Calculated properties

When Sc<sub>3</sub>NiCu<sub>2</sub>Al<sub>3</sub> [P-62m] is calculated with MS-B86bl, the N(E) within ~0.2 eV of E<sub>F</sub> is 0.539 states/eV per atom. We ran HSE06 on beta′-TiCu<sub>4</sub> and found that its N(E) within ~0.2 eV of E<sub>F</sub> is 0.330 states/eV per atom.